{"compound": "monoclinic lead sulfide", "space_group": "P21/m", "system": "Au_Pb defect (6-fold site), 1 in 16", "method": "HSE06", "remark": "doubtful: it includes the strain energy of another functional's geometry", "substitution energy E_sub [eV]": 2.1}
{"compound": "tetragonal MoRuAl", "space_group": "I4mm", "method": "PBEsol", "cell volume per atom [Å³ per atom]": 14}
{"compound": "L12 TaRh3", "method": "r²SCAN+rVV10", "N(E) within ~0.4 eV of EF [states/eV per atom]": 0.562}
{"compound": "TiHf2TaSe8", "space_group": "P2/m", "system": "Cl substituting for Se (site 2 of 4), 1 in 16", "method": "r²SCAN+D3(BJ)", "a-axis length [Å]": 6.325, "b-axis length [Å]": 3.647, "cell length c [Å]": 12.36, "change in average atomic volume [%]": 0.645}
{"compound": "MgScNiCu", "space_group": "F-43m", "system": "Cd substituting for Sc, 1 in 8", "method": "PBEsol", "N(E) within ~0.4 eV of EF [states/eV per atom]": 0.603}
{"compound": "monoclinic NaYCoWO6", "space_group": "P21", "system": "Y_Na⁰ defect, 40-atom cell, from the pure elements", "method": "r2SCAN", "energy of formation [eV]": -2.4}
{"compound": "tetragonal Hf4GeSi", "space_group": "P4/mcc", "system": "(101)-oriented surface, 10.2 Å film", "method": "TM", "WF [eV]": 3.6}
{"compound": "K2CN2", "space_group": "C2/m", "method": "r2SCAN", "cell volume per atom [Å³ per atom]": 18}
{"compound": "LaInO3", "space_group": "P21/m", "system": "neutral O vacancy (site 1 of 3), 30-atom cell", "method": "HISS", "calculated largest gap near EF [eV]": 2.927, "calculated energy gap between occupied and unoccupied states [eV]": 2.927}
{"compound": "tetragonal MgTl2SiSe4", "space_group": "I-42m", "method": "AM05", "elastic stiffness constant C33 [GPa]": 73.79, "elastic stiffness constant C44 [GPa]": 8.86, "Voigt-Reuss-Hill Poisson ratio ν_VRH": 0.312, "longitudinal sound speed in the polycrystalline material [km/s]": 2.645, "polycrystalline transverse sound velocity [km/s]": 1.381, "Debye characteristic temperature from elastic data [K]": 153.6}
{"compound": "GaAl7N7As", "space_group": "Pm", "system": "Sc substituting for Al (site 1 of 7), 1 in 14", "method": "r2SCAN", "a-axis length [Å]": 5.207, "b-axis length [Å]": 3.241, "cell length c [Å]": 11.30, "doped-site bond distance d_avg, averaged over the 4 nearest neighbours [Å]": 2.101, "change in average atomic volume [%]": 2.075}
{"compound": "Cs2LiDyBr6", "space_group": "P4/mmm", "method": "PET-OMat-S (machine-learned potential)", "heat of formation [eV/atom]": -1.9}
{"compound": "monoclinic ScInCrF6", "space_group": "C2", "system": "(100)-oriented surface, 8.7 Å film", "method": "r²SCAN+rVV10", "net spin moment [μ_B/atom]": 0.4}
{"compound": "monoclinic Cd4HgS3Te2", "space_group": "Cm", "system": "Sb_Te defect (site 1 of 2), 1 in 6", "method": "r²SCAN0", "remark": "doubtful", "total magnetic moment per cell [Bohr magnetons]": 0.000, "maximum site-projected spin moment [Bohr magnetons]": 0.000}
{"compound": "NaSr3TaO6", "space_group": "R-3c", "system": "neutral Na vacancy, 44-atom cell, from the pure elements", "method": "r2SCAN", "energy of formation [eV]": 3.7}
{"compound": "orthorhombic SrLaCo", "space_group": "Cmcm", "system": "(100)-oriented surface, 5.9 Å film", "method": "PBEsol", "remark": "doubtful: a label or description may not fit the structure that was computed", "mean nearest-neighbour distance [Å]": 2.677, "z_max − z_min of the slab's atomic positions [Å]": 7.167, "shortest interatomic distance [Å]": 2.148}
{"compound": "tetragonal Sr2Cu3Ga4Ge", "space_group": "P-4m2", "system": "Sn_Ge defect, 1 in 4", "method": "LDA", "N(E) within ~0.4 eV of EF [states/eV per atom]": 0.398}
{"compound": "tetragonal La8Ge5Bi", "space_group": "I-4", "system": "Si_Ge defect (site 1 of 2), 1 in 10", "method": "r2SCAN", "a-axis length [Å]": 9.498, "cell length c [Å]": 9.434, "doped-site bond distance d_avg, averaged over the 8 nearest neighbours [Å]": 3.250, "change in average atomic volume [%]": -0.090}
{"compound": "beta-MoGe2", "space_group": "I4/mmm", "system": "Cd substituting for Ge, 5.56% Cd", "method": "r2SCAN", "a-axis length [Å]": 3.324, "cell length c [Å]": 8.297, "doped-site bond distance d_avg, averaged over the 10 nearest neighbours [Å]": 2.786, "change in average atomic volume [%]": 1.554}
{"compound": "orthorhombic Hf3Co", "space_group": "Cmcm", "method": "HSE12s", "cell volume per atom [Å³ per atom]": 20}
{"compound": "Cd2SSe", "space_group": "P-4m2", "system": "P substituting for Se, 1 in 8", "method": "LDA", "remark": "doubtful: it includes the strain energy of another functional's geometry", "substitution energy E_sub [eV]": 2.0}
{"compound": "tiemannite (mercury selenide)", "system": "Sn_Se defect, 25% Sn", "method": "PBEsol", "remark": "doubtful", "total magnetic moment per cell [Bohr magnetons]": 0.464, "maximum site-projected spin moment [Bohr magnetons]": 0.082}
{"compound": "monoclinic La2PtSn2", "space_group": "C2/m", "system": "(010)-oriented surface, 4.6 Å film", "method": "r²SCAN+rVV10", "WF [eV]": 3.0}
{"compound": "Heusler ErAg2In", "system": "(110)-oriented surface, 9.7 Å film", "method": "r2SCAN", "N(E) within ~0.2 eV of EF [states/eV per atom]": 1.432, "spin polarization around the Fermi energy [%]": -65.02, "maximum site-projected spin moment [Bohr magnetons]": 2.802}